DFT results

Q: What does r²SCAN+rVV10 give for the band of the Si-F stretch of F bonded to Si (mixed with the motion of the slab's own bonds; 4 modes per cell) on amorphous SiO2 with 4.1 F per nm² (1.5 nm² cell) (remark: one small patch, and a learned potential made the glass)?
A: The average bond length for the stretching mode is 1.571 Å and the Cartesian spring constant between the bonded atoms along the internuclear axis is 33.4 eV/Å².

Q: What does r²SCAN+rVV10 give for the band of the antisymmetric C-H stretch of CH3 bonded to Si (2 modes per cell) at the reacting site after the step SiH3CH3(g) → SiH2CH3* + H* (at neighbouring atoms of two dimers in one row (bare Si and bare Ge)) on clean Si(001)-2×1 (2.4 nm² cell) (remark: the product may have lower forms)?
A: The average bond length for the stretching mode is 1.094 Å and the Cartesian spring constant between the bonded atoms along the internuclear axis is 30.2 eV/Å².

Q: What does DFT-PBEsol give for the band of the C-C stretch of CH bonded to two C and Hf (mixed with the bend of CH bonded to two C and Hf; the 4th highest in wavenumber of 4 such; one mode per cell) at the reacting site after the step O-H* + Hf(MeCp)2Me(OMe) → O-Hf(MeCp)2(OMe)* + CH4 on hydroxylated α-Al2O3(0001) (15.3 bridging OH/nm²) (1.4 nm² cell) (remark: the product may have lower forms)?
A: The average bond length for the stretching mode is 1.416 Å.

Task: estimate the r²SCAN+rVV10 result for the band of the symmetric N-H stretch of NH2 bonded to Hf and Si (one mode per cell) at the reacting site after the step N-H* + Hf(NEtMe)4 → N-Hf(NEtMe)3* + HNEtMe on β-Si3N4(0001) covered with NH2 (6.0 nm⁻²) and NH (6.0 nm⁻²) (1.5 nm² cell) (remark: the product may have lower forms).
Answer: average bond length for the stretching mode 1.017 Å and Cartesian spring constant between the bonded atoms along the internuclear axis 39.8 eV/Å²

Q: What does DFT-PBEsol give for the band of the Hf-O stretch of OH bonded to Hf (mixed with the torsion of OH bonded to Hf; one mode per cell) at the reacting site after the step (O)2HfCl2* + H2O → (O)2HfCl(OH)* + HCl (earlier: HfCl4 binds at O-H and loses Cl as HCl, then the grafted group loses Cl as HCl to another O-H) on (-111) facet of monoclinic HfO2 hydroxylated to 2.3 terminal and 2.3 bridging OH sites per nm² (1.3 nm² cell) (remark: the product may have lower forms)?
A: The average bond length for the stretching mode is 2.044 Å.

Task: estimate the DFT-PBEsol result for the band of the symmetric C-H stretch of CH3 bonded to Si (3 modes per cell) at the reacting site after the step O-H* + SiMe3(NMe2) → O-SiMe3* + HNMe2 on Ge(100)-(2×1), with one OH and one H on each dimer, and every OH on the same side of the row (1.3 nm² cell) (remark: the product may have lower forms).
Answer: average bond length for the stretching mode 1.104 Å